FrOsF6 in R-3m, No. 166, -1% (10-10) biaxial strain by r2SCAN+D3(BJ)-ATM → largest spin moment on one atom 1.672 μB, energy relative to the unstrained cell 0.431 meV/atom, mean in-plane stress, positive in tension -0.369 GPa
Cd4ZnSTe4 in R3m, No. 160, under biaxial strain of -1.5% in the (11-20) plane, other dimensions fixed by DFT-HSE06 → computed band gap 1.2 eV
InGa3As2Sb2 in Pm, No. 6 by DFT-PBEsol → formation energy -0.2 eV/atom
CrPdNi4 in F-43m, No. 216, cell parameters taken from WPdNi4 by r2SCAN+rVV10 → net magnetic moment 1.0 μB/atom
Li4IClBr2 in I-4, No. 82 by DFT-PBEsol → lattice constant a 5.874 Å, lattice constant c 11.58 Å, density 2.909 g/cm³, mean distance to the nearest neighbour 2.459 Å
WAl2Cu in P4/mmm, No. 123 by DFT-HSE06 (remark: doubtful: it includes the strain energy of another functional's geometry) → formation energy 0.0 eV/atom
SrAu2Si2 in I4/mmm, No. 139 by DFT-r2SCAN → resistivity times mean free path, ρλ (along c) 12.18 10⁻¹⁶ Ω m²
Si5GeSn4 in R3m, No. 160 by LAK → formation energy 0.2 eV/atom
B19 MoPt, uniaxially strained by +1% along [001], zero transverse strain by DFT-PBEsol → computed band gap 0.0 eV
Pt2AuZn in Pmm2, No. 25 by SevenNet-0 (machine-learned potential) → bulk modulus 170 GPa
orthorhombic MgSiN2, under biaxial strain of +1.6% in the (001) plane, other dimensions fixed by PET-OMAD-S (machine-learned potential) → energy relative to the unstrained cell 7.222 meV/atom, mean in-plane stress, positive in tension 6.556 GPa
Cu2In in R3m, No. 160 by DFT-HSE06 → computed band gap 0.0 eV
ZrCdNAs in R-3m, No. 166, cell parameters taken from ThCdNAs by TM → density of states within about 0.2 eV of the Fermi level 0.139 states/eV per atom
α-GeTe in R3m, No. 160 by DFT-r2SCAN → computed band gap 0.6 eV; vs measured: optical gap = 0.8 eV (crystalline, approximate absorption edge, probably Burstein-shifted above the true gap)
LaMg6In2 in P4/mmm, No. 123, cell parameters taken from SrMg6In2 by DFT-PBEsol → mean distance to the nearest neighbour 3.003 Å, mean distance from the La site to its 16 nearest neighbours 3.714 Å
LaTiNi2Zn in I-4m2, No. 119 by DFT-r2SCAN → density of states within about 0.2 eV of the Fermi level 1.122 states/eV per atom